Computed values

α-cristobalite SiO₂(101) with a single-silanol density of 4.9 nm⁻², reaction O-W(NtBu)2(NMe2)* + H2 → O-WH(NtBu)2* + HNMe2 (co-reactant's ligand exchange; following O-H* + W(NtBu)2(NMe2)2 → O-W(NtBu)2(NMe2)* + HNMe2; the grafted W is bonded to one O of the surface), cell area 1.63 nm² by RPBE//r²SCAN+rVV10 (remark: not checked against measurements) → adsorption energy before reaction (negative if bound) 0.00 eV, reaction energy (from the separated reactants to the separated products) 0.42 eV, reaction energy (from the separated reactants to the separated products, at the best site found) 0.40 eV, reaction energy (from the separated reactants to the adsorbed products, before desorption) 0.30 eV, desorption energy of the gaseous product 0.11 eV
Ge(100)-2×1 covered by OH and H (one each per dimer), same-side OH arrangement along the dimer row, reaction O-H* + AlMe2(OiPr) → O-AlMe(OiPr)* + CH4 (first ligand exchange), 1.28 nm² supercell by RPBE//r²SCAN+rVV10 (remark: not checked against measurements) → adsorption energy before reaction (negative if bound) -0.35 eV, reaction energy (from the separated reactants to the separated products) -1.19 eV, reaction energy (from the separated reactants to the separated products, at the best site found) -1.72 eV, reaction energy (from the separated reactants to the adsorbed products, before desorption) -1.02 eV, desorption energy of the gaseous product -0.16 eV